B2GP-PLYP-D3(BJ)//ωB97X-D3(BJ) run on reaction SiHClBr2(g) + e⁻ → SiHBr2⁺(g) + Cl(g) + 2e⁻ (remark: not checked against measurements) finished: thermodynamic threshold (T = 0 K) = 12.13 eV
DFT-r2SCAN run on low-density non-crystalline InGaZnO4 (mass density 5.24 g/cm³), Zn atom (bonded to 4 O; 3.33 Å from the defect) at an O vacancy (charge +2; the missing O was bonded to 1 Ga and 2 Zn; nearest metals Zn at 1.9 Å, Zn at 2.0 Å, Ga at 2.2 Å, Zn at 3.3 Å and Ga at 3.5 Å) (remark: not checked against measurements; a learned potential made the glass; without the cell's charged background, about 0.2 eV higher per unit of positive charge; with the core hole its sign may differ) finished: Zn 1s binding energy shift without final-state effects, relative to the Zn average in the defect-free film = 0.24 eV, initial-state Zn 1s core-level shift (CLS) from the same atom's binding energy in the pristine structure = 0.54 eV
PW6B95-D3(BJ)//ωB97X-D3(BJ) run on addition RuOF4(g) + HCl(g) → Ru(OH)ClF4(g) (remark: not checked against measurements; a structure keeps a stray imaginary mode; spin-contaminated) finished: enthalpy of the singlet transition state relative to the separated reactants at 298 K = 139.2 kJ mol⁻¹
ωB97M-V//ωB97X-D3(BJ) run on gaseous In(NMe3)⁻, anion of: (trimethylamine)indium (remark: more diffuse functions might bind the anion more; the ion is at best metastable) finished: GS spin multiplicity = 3